Simulation summary

| Formula | System | Functional | Remark | ΔEB(O 1s, initial state) with respect to the pristine-film O average [eV] | Initial-state O 1s core-level binding energy shift relative to the same atom in the defect-free structure [eV] |
|---|---|---|---|---|---|
| non-crystalline In-Zn oxide of metal composition In:Zn = 5:1 | O atom (bonded to 3 In and 1 Zn; 3.90 Å from the defect) at an O vacancy holding two H (charge 0; as two H on metals; the missing O was bonded to 3 In; nearest metals In at 1.8 Å, In at 2.2 Å, In at 2.3 Å, In at 3.1 Å and In at 3.3 Å) | r2SCAN meta-GGA | not checked against measurements; a learned potential made the glass; includes a lasting rearrangement of the glass; with the core hole its sign may differ | 0.21 | 0.09 |
| non-crystalline Ga-Zn oxide of metal composition Ga:Zn = 2:1 | O atom (bonded to 2 Ga and 1 Zn; 3.36 Å from the defect) (the lower in shift of 2 such) at an O vacancy with two H 3.4 and 5.8 Å away (charge +2; as one H on metal and a hydroxyl; the missing O was bonded to 2 Ga and 1 Zn; the metals nearest to the vacant site are Ga at 1.7 Å, Ga at 2.0 Å, Zn at 2.2 Å, Ga at 3.3 Å and Zn at 3.4 Å) | r2SCAN meta-GGA | not checked against measurements; a learned potential made the glass; includes a lasting rearrangement of the glass; without the cell's charged background, about 0.2 eV higher per unit of positive charge; with the core hole its sign may differ | 0.11 | 0.00 |